[DFT-LDA] ScRuCoIn (F-43m): electronic density of states near the Fermi level (within about 0.2 eV) = 1.175 states/eV per atom, mean Fermi speed = 2.406 10⁵ m/s
[r²SCAN+rVV10] tetragonal copper vanadium sulfide Cu2VS4 (P-42m), +0.8% biaxial strain in the (001) plane: electronic density of states near the Fermi level (within about 0.2 eV) = 0.769 states/eV per atom
[DFT (PBEsol)] SrAg2Ga (R-3m), -1.6% uniaxial strain along [1-100]: electronic density of states near the Fermi level (within about 0.2 eV) = 0.497 states/eV per atom, mean Fermi speed = 6.782 10⁵ m/s, total energy per atom referenced to zero strain = 1.870 meV/atom, uniaxial stress σ (positive in tension) = -1.419 GPa
[optB88-vdW] trigonal TiPt2S2Se4 (P3m1): electronic density of states near the Fermi level (within about 0.2 eV) = 0.203 states/eV per atom
[rMS-RPBEl] cubic MgNbCuNi intermetallic (F-43m), on the lattice of MgNbIrNi: electronic density of states near the Fermi level (within about 0.2 eV) = 0.493 states/eV per atom, mean Fermi speed = 2.827 10⁵ m/s, largest local magnetic moment (spin contribution) = 0.000 Bohr magnetons
[AM05] Nb2Si (P-62m): electronic density of states near the Fermi level (within about 0.2 eV) = 0.935 states/eV per atom
[LAK] tetragonal Zr2PdCu3In2 intermetallic (P-4m2): electronic density of states near the Fermi level (within about 0.2 eV) = 0.233 states/eV per atom
[r²SCAN+SOC] cubic ScRh2In intermetallic (Fm-3m): electronic density of states near the Fermi level (within about 0.2 eV) = 0.217 states/eV per atom, mean Fermi speed = 4.778 10⁵ m/s
[HSE06 hybrid DFT] tetragonal SrPd2SiAs (I4mm), on the lattice of SrPd2SiP: electronic density of states near the Fermi level (within about 0.2 eV) = 0.328 states/eV per atom
[SOGGA] tetragonal lanthanum cobalt silicide LaCoSi (P4/nmm): electronic density of states near the Fermi level (within about 0.2 eV) = 0.506 states/eV per atom, spin polarization near the Fermi level = 36.97 %, largest local magnetic moment (spin contribution) = 0.347 Bohr magnetons
[DFT (PBEsol)] orthorhombic manganese silicide Mn5Si (Cmmm): electronic density of states near the Fermi level (within about 0.2 eV) = 1.207 states/eV per atom, spin polarization near the Fermi level = 41.78 %, arithmetic mean of the Voigt and Reuss shear moduli = 91.74 GPa, Young's modulus (Voigt–Reuss–Hill average) = 246.5 GPa, largest local magnetic moment (spin contribution) = 2.176 Bohr magnetons, Poisson's ratio from the Hill-averaged bulk and shear moduli = 0.343
[HSE06 hybrid DFT] AlB2-type HfB2 (P6/mmm), +2% uniaxial strain along [1-100], other dimensions held: electronic density of states near the Fermi level (within about 0.2 eV) = 0.090 states/eV per atom, total energy per atom referenced to zero strain = 7.476 meV/atom, uniaxial stress σ (positive in tension) = 11.94 GPa
[r2SCAN meta-GGA] tetragonal Zr2GaBi3 intermetallic (P-4m2): electronic density of states near the Fermi level (within about 0.2 eV) = 0.407 states/eV per atom
[optB88-vdW] cubic nickel silicide NiSi2 (Fm-3m): electronic density of states near the Fermi level (within about 0.2 eV) = 0.306 states/eV per atom, mean Fermi speed = 7.114 10⁵ m/s
[PBEsol+SOC] hexagonal Be5Ti intermetallic (P6/mmm), on the lattice of Be5Hf: electronic density of states near the Fermi level (within about 0.2 eV) = 0.340 states/eV per atom
[r²SCAN+D3(BJ)-ATM] tetragonal Y2Ag3 intermetallic (I4/mmm): electronic density of states near the Fermi level (within about 0.2 eV) = 0.609 states/eV per atom
[DFT (PBEsol)] hexagonal Ta4Rh3 intermetallic (P6/mmm): electronic density of states near the Fermi level (within about 0.2 eV) = 0.754 states/eV per atom, arithmetic mean of the Voigt and Reuss shear moduli = 132.5 GPa, Young's modulus (Voigt–Reuss–Hill average) = 339.2 GPa, C11 = 493.0 GPa, C12 = 154.1 GPa, C13 = 128.0 GPa
[r2SCAN meta-GGA] tetragonal lanthanum nickel palladium arsenide LaNiPdAs2 (I-4m2), +1.5% biaxial strain in the (110) plane: electronic density of states near the Fermi level (within about 0.2 eV) = 0.396 states/eV per atom, total energy per atom referenced to zero strain = 3.650 meV/atom, mean in-plane normal stress in the tension-positive convention = 2.019 GPa
[DFT (PBEsol)] tetragonal TiCuAl intermetallic (P4/nmm), on the lattice of VCuAl: electronic density of states near the Fermi level (within about 0.2 eV) = 0.837 states/eV per atom, direction-averaged ωp = 4.014 eV, intraband plasma frequency ωp (E ∥ ab) = 4.417 eV, Drude ħω_p (c-axis component) = 3.050 eV, ρ0λ averaged over transport directions = 11.64 10⁻¹⁶ Ω m², ρλ figure of merit for basal-plane transport = 9.935 10⁻¹⁶ Ω m²
[PBEsol+SOC] tetragonal ZrIn2Ga intermetallic (I4/mmm): electronic density of states near the Fermi level (within about 0.2 eV) = 0.304 states/eV per atom, mean Fermi speed = 7.177 10⁵ m/s
[DFT (PBEsol)] cubic iron tantalum fluoride FeTaF6 (Fm-3m), +2% uniaxial strain along [001], other dimensions held: electronic density of states near the Fermi level (within about 0.2 eV) = 0.611 states/eV per atom, spin polarization near the Fermi level = -100 %, largest local magnetic moment (spin contribution) = 3.270 Bohr magnetons, total energy per atom referenced to zero strain = 2.635 meV/atom, uniaxial stress σ (positive in tension) = 2.386 GPa
[v2-sregTM] orthorhombic titanium germanide TiGe (Pnma), on the lattice of ZrGe: electronic density of states near the Fermi level (within about 0.2 eV) = 0.458 states/eV per atom
[SCAN+rVV10] rutile MoO2: electronic density of states near the Fermi level (within about 0.2 eV) = 0.196 states/eV per atom, spin polarization near the Fermi level = 100 %, largest local magnetic moment (spin contribution) = 1.851 Bohr magnetons
[HSE06 hybrid DFT] Ta2C (P-31m): electronic density of states near the Fermi level (within about 0.2 eV) = 0.257 states/eV per atom